DFT results

ωB97M-V/SMD//B3LYP-D4 predicts that the SiH(GeH3)2-OH + OH⁻ Si-O bond-cleavage step in water, on a cluster model of SiGe (3 further explicit waters, etchant at 1 mol/L, associative path) (remark: this method missed its lab check) has a Gibbs energy change ΔG for forming the prereaction complex from the separated reactants at 25 °C of -17.1 kJ mol⁻¹, a Gibbs free energy of the first transition state (Si-O bond formation) relative to the separated reactants at 25 °C of 34.5 kJ mol⁻¹, a Gibbs free energy of the intermediate (adduct) relative to the separated reactants at 25 °C of -6.2 kJ mol⁻¹, a G(TS2) − G(separated reactants) for Si–O bond breaking with H transfer at 25 °C of 37.5 kJ mol⁻¹ and a relative free energy of the product complex (PC) at 25 °C, with the sum of the isolated reactants set to zero of -16.1 kJ mol⁻¹. DFT (r2SCAN) predicts that the nonpolar orthorhombic Pbcn polymorph of HfO2 at an Sc cation fraction of 6.25% and a compensating O-vacancy site fraction of 1.56% (clamped to the polar phase's (111) plane at +3% biaxial strain, in its own lowest orientation, one quasi-random Hf30Sc2O63 cell) (remark: not checked against measurements) has a film energy relative to the polar orthorhombic phase (Pca2_1) film of 10.8 meV per formula unit. transition-state theory on r²SCAN+rVV10 gives a single Os adatom on bare TiN(100) (remark: this method missed its lab check on barriers) a per-path rate constant for hopping in the lowest-barrier direction at 25 °C of 17 s⁻¹, a per-path rate constant for hopping in the lowest-barrier direction at 100 °C of 2800 s⁻¹, a per-path rate constant for hopping in the lowest-barrier direction at 250 °C of 910000 s⁻¹ and a per-path rate constant for hopping in the lowest-barrier direction at 400 °C of 2.3e+07 s⁻¹. DFT (r2SCAN) gives the substitutionally Ag-doped Σ5 (310)[001] symmetric tilt GB in fcc Cu (one Ag atom per 0.20 nm² of boundary, pulled along its normal at 0 K with the lateral lattice held, 40-site bicrystal 3.6 Å across at its narrowest with boundaries 12 Å apart) (remark: not checked against measurements; usually a few % past an instability) a maximum normal stress in a first-principles tensile test of 16.4 GPa. rev-vdW-DF2//r²SCAN+rVV10 predicts that a neutral Te atom on Si's site in clean Si(001)-(2×1) under −3.0% biaxial strain (2.22 nm² cell) (remark: r2SCAN+rVV10 missed its lab check; includes a rearrangement of the surface; may include the trapping of the dopant's carrier) has a segregation energy from the ninth to the top atomic layer, negative if favourable of -3.35 eV and an E_seg(9→4), site below a dimer row, negative = favourable of -0.97 eV. RPBE on r²SCAN geometries gives Ru-site Ti in amorphous Ru46W28N26 (mean over sites) (remark: not checked against measurements; a learned potential made the glass; other atoms move most in some hops; some hops don't start from their lowest state; only 2 sites gave a value; sites were chosen for an easy hop of the host's atom) an energy barrier for hopping into an adjacent Ru vacancy of 0.13 eV. hybrid DFT (HSE06) gives V(Y) in bixbyite yttrium sesquioxide (on the Y site with 6 O neighbours at a mean 2.28 Å, net spin 2 μB at charge +1 and 1 μB at charge 0) (remark: such values missed their lab check) a Franck–Condon shift dFC in charge state +1, from the geometry of charge state 0 of 0.89 eV, a Huang–Rhys S of the final charge state +1 after a vertical transition at the geometry of charge state 0 of 23, an effective phonon frequency ħΩ for charge state +1 in the +1/0 configuration coordinate diagram of 32 meV, a Franck–Condon shift dFC in charge state 0, from the geometry of charge state +1 of 1.31 eV, a Huang–Rhys S of the final charge state 0 after a vertical transition at the geometry of charge state +1 of 32 and an effective phonon frequency ħΩ for charge state 0 in the +1/0 configuration coordinate diagram of 36 meV. ωB97X-D3(BJ) gives the gas-phase insertion TaH3Cp2 + SiCl2 → TaH2(SiHCl2)Cp2 a net atomic charge of Ta in the product from Hirshfeld population analysis of 0.24 e and a net atomic charge of Si in the product from Hirshfeld population analysis of 0.17 e. r²SCAN ΔSCF on r²SCAN+rVV10 geometries gives an O atom (bonded to O and Si of the surface) of adsorbed atomic O on α-cristobalite SiO2(101) with 4.9 Si-H per nm² (coverage 0.61 per nm²) (remark: not checked against measurements; at best metastable, as a reacted form is lower; a bond of the surface opens; less sure, as electrons probably drifted into a level that the hole pulls down) an O 1s chemical shift referenced to the oxygen atom bonded to 2 H in the free H2O molecule of -1.14 eV and a final-state contribution to the O 1s core-level shift relative to O bonded to 2 H in gas-phase H2O of -2.99 eV. transition-state theory on RPBE gives a single Sn adatom at a close-packed step of fcc Co(100) (remark: the same calculation in r2SCAN+rVV10 missed its lab check on barriers) an edge-diffusion jump rate per path along the base of the step at 25 °C of 5.2e+08 s⁻¹, an edge-diffusion jump rate per path along the base of the step at 100 °C of 2.6e+09 s⁻¹, an edge-diffusion jump rate per path along the base of the step at 250 °C of 1.6e+10 s⁻¹ and an edge-diffusion jump rate per path along the base of the step at 400 °C of 4.6e+10 s⁻¹. HSE06 ΔSCF on r²SCAN geometries predicts that the nearest metal to an H on metal at interstitial H (charge -1) in amorphous oxide with a metal composition of In:Ga:Zn = 1:1:2 (remark: not checked against measurements; a learned potential made the glass; without the cell's charged background, about 0.2 eV higher per unit of positive charge; some sites include a lasting rearrangement of the glass; most sites probably have a lower form) has a lowest Zn 2p chemical shift from the mean zinc binding energy in the defect-free film (22 sites where the atom is zinc) of -0.59 eV, a shift in Zn 2p core-electron binding energy (ΔCEBE) from the Zn average of the film without defects, maximum of 22 zinc sites of 0.73 eV, a mean Zn 2p binding-energy shift of the 16 sites coordinated by 3 O and 1 H, referenced to the mean for Zn in the defect-free film of -0.02 eV and a mean Zn 2p binding-energy shift of the 5 sites coordinated by 4 O and 1 H, referenced to the mean for Zn in the defect-free film of -0.16 eV. DFT (r2SCAN) predicts that P on S's site next to a vacancy of Mo in 2H-MoS2 in P63/mmc (2H polytype, at the measured lattice, charge -3, atom: P with 3 S at 2.08 to 2.60 Å and 2 Mo at 2.47 Å, part of the defect) has a ground-state Bader charge of P of 0.23 e. ωB97X-D3(BJ) predicts that the gas-phase oxidative addition Ir(EtCp) + SiHCl3 → IrH(SiCl3)(EtCp) (remark: an atom bridges the metal and another atom in the product) has a net atomic charge of Ir in the product from Hirshfeld population analysis of 0.00 e. DFT (r2SCAN) predicts that B on Ga's site next to Ca on Ga's site in wurtzite GaN in P63mc (charge 0, Cs symmetry, local vibrational mode: the highest of 9, mainly a stretch of N-B) has an ω_harm of 1127 cm^-1, an ω_harm (defect B: ¹¹B → ¹⁰B) of 1161 cm^-1 and a harmonic vibrational frequency with one ¹⁴N atom 1.44 Å from the defect's B replaced by ¹⁵N of 1113 cm^-1. DFT (r2SCAN) predicts that Pt(Ni) in cubic trinickel silicide (Ni3Si) in #221 (remark: not checked against measurements) has a Pt impurity formation energy, referenced to bulk Pt and bulk Ni of 0.17 eV. ωB97M-V/SMD//B3LYP-D4 gives the aqueous cleavage of the In-As bond of In(OH)2(H2O)-AsH2 (a cluster model of InAs) by HF (1 further explicit water, etchant at 1 mol/L, a path on which the metal first binds the new group) (remark: this method missed its lab check; includes the metal's uptake of water; the metal may hold too few waters) an electronic energy ΔE of the product complex referenced to the free reactants of -15.7 kJ mol⁻¹.